DFT results

Calculations on Cl substituting for Se (site 1 of 7) in ZrSn3SSe7 [P1] (1 in 14) with LDA (remark: doubtful) yield a net spin magnetic moment per cell of 0.000 μ_B and a maximum local spin moment of 0.000 μ_B.
Calculations on substitutional Mo on the Ca site in calcium orthostannate [Pbam] (1 in 8) with optB86b-vdW+U (remark: doubtful: the moment doesn't fit the electron count, so bands are partly filled on this k-mesh) yield a net spin magnetic moment per cell of 2.94 μ_B and a maximum local spin moment of 2.681 μ_B.
Calculations on substitutional Sn on the Al site in copper(I) tetrabromoaluminate [P-42c] (1 in 4) with HSE06 (remark: doubtful) yield a net spin magnetic moment per cell of 0.000 μ_B and a maximum local spin moment of 0.000 μ_B.
With r²SCAN, we obtain for substitutional Ga on the Co site in MnCoPt6 [P4/mmm] (1 in 4) (remark: not the ground state; doubtful) a net spin magnetic moment per cell of 28.91 μ_B.
Calculations on substitutional H on the O site (2-fold site) in ordered Ba1.5Ca0.5GeO4 [P-3m1] (1 in 16) with r²SCAN yield a net spin magnetic moment per cell of 1 μ_B and a maximum local spin moment of 0.237 μ_B.
With r2SCAN+rVV10, we obtain for a neutral vacancy on the La sublattice in CaLa2CoO6 [R-3] (30-atom cell) a net spin magnetic moment per cell of 6 μ_B.
Calculations on a neutral vacancy on the As sublattice (site 3 of 6) in GaAl6As6Sb [Cm] (42-atom cell) with PBEsol (remark: doubtful) yield a net spin magnetic moment per cell of 0.500 μ_B and a maximum local spin moment of 0.056 μ_B.
Calculations on a neutral vacancy on the Ni sublattice in CaNi3O4 [Pm-3n] (32-atom cell) with HSE06 yield a net spin magnetic moment per cell of 2 μ_B and a maximum local spin moment of 0.293 μ_B.
Calculations on substitutional Re on the Mo site (site 2 of 4) in a sheet of TiMo4S8Se2 (1 in 8) with PBEsol (remark: doubtful) yield a net spin magnetic moment per cell of 0.331 μ_B and a maximum local spin moment of 0.057 μ_B.
With TASK, we obtain for substitutional As on the O site (5-fold site) in Ba2LaNbO6 [C2/m] (1 in 24) a net spin magnetic moment per cell of 0.998 μ_B and a maximum local spin moment of 0.371 μ_B.
Calculations on Re substituting for Mg in NiAs-type MgTe [P63/mmc] (1 in 18) with r²SCAN yield a net spin magnetic moment per cell of 0.996 μ_B and a maximum local spin moment of 0.920 μ_B.
Calculations on Pt substituting for Li in LiLa2FeO6 [R-3] (1 in 4) with r²SCAN (remark: not the ground state) yield a net spin magnetic moment per cell of 15 μ_B and a maximum local spin moment of 3.192 μ_B.
With r2SCAN+rVV10, we obtain for substitutional Ag on the Zn site in rock-salt zinc oxide (1 in 16) a net spin magnetic moment per cell of 0.938 μ_B and a maximum local spin moment of 0.314 μ_B.
Calculations on a neutral vacancy on the In sublattice (site 3 of 3) in In3GaAl3N7 [R3m] (42-atom cell) with r2SCAN+D4 yield a net spin magnetic moment per cell of 3 μ_B and a maximum local spin moment of 0.602 μ_B.
Calculations on substitutional Re on the Ru site in Ba3Ru2NiO9 [P-3m1] (1 in 4) with r2SCAN+rVV10 (remark: not the ground state) yield a net spin magnetic moment per cell of 11 μ_B and a maximum local spin moment of 1.708 μ_B.
Calculations on Al substituting for Zn in Mg3Cd2ZnS6 [P3m1] (1 in 4) with PBEsol (remark: doubtful: the moment doesn't fit the electron count, so bands are partly filled on this k-mesh) yield a net spin magnetic moment per cell of 0.546 μ_B and a maximum local spin moment of 0.033 μ_B.